Within r²SCAN+rVV10, tetragonal Bi5La8Si [I-4] is found to have a La 5d partial density of states at the Fermi level per eV per La atom of 1.15, a La 4f partial density of states at the Fermi level per eV per La atom of 0.096, a Si 3p partial density of states at the Fermi level per eV per Si atom of 0.15, a Bi 6s partial density of states at the Fermi level per eV per Bi atom of 0.008 and a Bi 6p partial density of states at the Fermi level per eV per Bi atom of 0.11. Within DFT (r2SCAN), trigonal Al12Au7Y2 [P-3] is found to have an Y 4d partial density of states at the Fermi level per eV per Y atom of 0.54, an Au 5d partial density of states at the Fermi level per eV per Au atom of 0.056 and an Al 3p partial density of states at the Fermi level per eV per Al atom of 0.26. hexagonal PRuSc [P-62m] was studied in DFT (r2SCAN), where its Sc 3d partial density of states at the Fermi level per eV per Sc atom equals 0.33, its Ru 4d partial density of states at the Fermi level per eV per Ru atom equals 0.38 and its P 3p partial density of states at the Fermi level per eV per P atom equals 0.085. cubic CIn2Ni6 [Fm-3m] was studied in DFT (r2SCAN), where its Ni 3d partial density of states at the Fermi level per eV per Ni atom equals 0.85, its In 5s partial density of states at the Fermi level per eV per In atom equals 0.027, its In 5p partial density of states at the Fermi level per eV per In atom equals 0.39 and its C 2p partial density of states at the Fermi level per eV per C atom equals 0.42. Within DFT (r2SCAN), monoclinic Cu2Pd2Pt3 [C2/m] is found to have a Pd 4d partial density of states at the Fermi level per eV per Pd atom of 0.97, a Pt 5d partial density of states at the Fermi level per eV per Pt atom of 1.44 and a Cu 3d partial density of states at the Fermi level per eV per Cu atom of 0.37. Within DFT (r2SCAN), orthorhombic Ge4Hf3Ni4 [Immm] is found to have a Hf 5d partial density of states at the Fermi level per eV per Hf atom of 0.30, a Ni 3d partial density of states at the Fermi level per eV per Ni atom of 0.41, a Ge 4s partial density of states at the Fermi level per eV per Ge atom of 0.014 and a Ge 4p partial density of states at the Fermi level per eV per Ge atom of 0.15. orthorhombic AgAuCaZn2 [Imm2] was studied in DFT (r2SCAN), where its Ca 3d partial density of states at the Fermi level per eV per Ca atom equals 0.43, its Ag 4d partial density of states at the Fermi level per eV per Ag atom equals 0.038, its Au 5d partial density of states at the Fermi level per eV per Au atom equals 0.046 and its Zn 3d partial density of states at the Fermi level per eV per Zn atom equals 0.006. CsHg3F9 [P6/mmm] was studied in DFT (r2SCAN), where its Hg 5d partial density of states at the Fermi level per eV per Hg atom equals 0.47 and its F 2p partial density of states at the Fermi level per eV per F atom equals 0.28. hexagonal GaLi4Mg [P6/mmm] was studied in DFT (r2SCAN), where its Ga 4s partial density of states at the Fermi level per eV per Ga atom equals 0.038 and its Ga 4p partial density of states at the Fermi level per eV per Ga atom equals 1.07. tetragonal Bi4NbTi4 [I4/m] was studied in DFT (r2SCAN), where its Ti 3d partial density of states at the Fermi level per eV per Ti atom equals 1.14, its Nb 4d partial density of states at the Fermi level per eV per Nb atom equals 0.47, its Bi 6s partial density of states at the Fermi level per eV per Bi atom equals 0.010 and its Bi 6p partial density of states at the Fermi level per eV per Bi atom equals 0.16. Within DFT (r2SCAN), tetragonal IrRh2Ta3 [P4/mmm] is found to have a Ta 5d partial density of states at the Fermi level per eV per Ta atom of 0.87, a Rh 4d partial density of states at the Fermi level per eV per Rh atom of 0.38 and an Ir 5d partial density of states at the Fermi level per eV per Ir atom of 0.35. La2Pt6GaSi [Pmmn] was studied in DFT (r2SCAN), where its La 5d partial density of states at the Fermi level per eV per La atom equals 0.47, its La 4f partial density of states at the Fermi level per eV per La atom equals 0.053, its Pt 5d partial density of states at the Fermi level per eV per Pt atom equals 0.28, its Ga 4s partial density of states at the Fermi level per eV per Ga atom equals 0.070, its Ga 4p partial density of states at the Fermi level per eV per Ga atom equals 0.49 and its Si 3p partial density of states at the Fermi level per eV per Si atom equals 0.44.